Computed values

Formula & Case & Functional & Remark & Result \\
\hline
a-GaZnO (Ga:Zn = 1:2) & Zn atom (bonded to 4 O; 3.16 Å from the defect) at interstitial H (charge -1; as a hydroxyl; nearest metals Ga at 2.3 Å, Ga at 2.5 Å, Ga at 2.6 Å, Zn at 3.1 Å and Zn at 3.1 Å) & DFT-r2SCAN & not checked against measurements; a learned potential made the glass; metals trap two of the electrons, and in HSE06 such forms are almost never as stable as charge +1; without the cell's charged background, about 0.2 eV higher per unit of positive charge; with the core hole its sign may differ & initial-state Zn 1s core-level shift (CLS) from the mean Zn binding energy in the defect-free film 0.32 eV; initial-state zinc 1s core-electron binding energy minus that of the same atom without the defect -0.05 eV \\
Y–Xe pair (neutral atoms, isolated) & lowest electronic state found, relative to the separate atoms & scalar-relativistic Hartree-Fock & not checked against measurements & E$_{int}$ at R = 0.8 Å 638.9 eV; E$_{int}$ at R = 0.9 Å 413.2 eV; E$_{int}$ at R = 1 Å 280.7 eV; E$_{int}$ at R = 1.1 Å 196.7 eV; E$_{int}$ at R = 1.2 Å 139.9 eV; E$_{int}$ at R = 1.3 Å 100.1 eV \\
one O atom filling a single Si vacancy in the top atomic layer of the Si-terminated (111) facet of NiSi$_2$ & O relaxes off the site & BEEF-vdW on rescaled rev-vdW-DF2 geometries & the same calculation in rev-vdW-DF2 missed its lab check on pure metals & substitution energy ΔE$_{sub}$ (O reservoir: H$_2$O gas minus H$_2$, Si reservoir: solid Si) 1.07 eV; energy change on moving the impurity to this site from an equivalent site 4.6 Å below the surface -0.54 eV \\
dissociative ionization of gaseous Ru(PF$_3$)$_4$ by electron impact to give Ru(PF$_3$)$_3$ + PF$_3$⁺ + 2 e⁻ & - & PBE0-D3(BJ)//ωB97X-D3(BJ) & not checked against measurements; a ground state's spin is unsure & thermochemical threshold at 0 K 13.11 eV \\